Crystal	Space group	Case	experiment	Method	Remark	Result
V4In3NiO16	P-1	-	-	r2SCAN+U	-	D_calc 4.62 g/cm³; energy above the convex hull of competing phases 35 meV atom⁻¹
CaTe2O7	Imma	ion: Cu, by: interstitial, directions: 1	-	a search for hops corrected in HSE06 (with a learned potential, which alone relaxed some or all structures)	here with no correction for the supercell's size	HSE06 migration barrier of interstitial Cu along the lowest-energy path 1.44 eV
SnClF3	I4_1/a	-	-	r2SCAN	-	enthalpy of formation -2.22 eV atom⁻¹
CuGdGe24Si32BP5	P1	-	-	r2SCAN	-	bulk modulus K 83 GPa
KLi3Nb4O8	P-3m1	-	-	r2SCAN	-	enthalpy of formation -2.53 eV atom⁻¹
niobium nitride (NbN)	P-62m	-	-	r2SCAN	-	total magnetic moment per atom 0.00 Bohr magnetons per atom
Sb2O11S2(0001) surface	R32	-	-	r2SCAN+rVV10	-	E_vac − E_VBM (semilocal DFT) 9.66 eV; electron affinity at the semilocal level 6.62 eV
beta′-AgMg	-	-	bulk modulus = 67.6 GPa (beta', single crystal, 150 K, from single-crystal elastic constants)	r2SCAN	-	bulk modulus K 71 GPa
Mo6PbO12	I4/m	-	-	HSE06	-	calculated band gap 1.49 eV
ThCs2Cl4F2	C2/m	neutral thorium vacancy, Th-rich conditions	-	r2SCAN+rVV10	-	formation enthalpy 14.91 eV
MnAl31O47F	P1	-	-	r2SCAN	the magnetic order is undecided	max. atomic moment 4.04 Bohr magnetons; magnetization 0.09 T; min(E_non-FM) − EFM 0.0 meV per magnetic atom
tetradymite Bi2Te2S	-	-	-	rev-vdW-DF2	-	enthalpy of formation -0.30 eV atom⁻¹